crystal & system & method & remark & energy of interstitial or interstitialcy Al above the most favourable Al configuration there [eV] \\
\hline
Al diffusion along the coincidence interface between Cu (111) and Ti (0001) & matched at 4:3 surface cells, rotated by 30°, Ti strained by -0.6% and -0.6% & RPBE & the same calculation in r2SCAN missed its lab check; an idealized interface; may depend on the cell's width & 1.61 \\